{"compound": "a shorted capacitor of wurtzite Al0.86Sc0.14N (0001) between W-ended WN(0001) electrodes", "system": "8 cation planes thick, ordered alloy with zigzag chains of the rarer cation, NiAs-type WN strained to fit the film, abrupt single-domain model, at the interface that the polarization points toward", "method": "r²SCAN+rVV10", "remark": "not checked against measurements", "N_contacts/A for Sc(film)–W(electrode) [per nm²]": 11.5, "d_min(Sc_film–W_electrode) [Å]": 2.76, "average Sc–W contact length (Sc in the film, W in the electrode) [Å]": 3.64, "N_contacts/A for Al(film)–W(electrode) [per nm²]": 24.6, "d_min(Al_film–W_electrode) [Å]": 2.82, "average Al–W contact length (Al in the film, W in the electrode) [Å]": 3.04}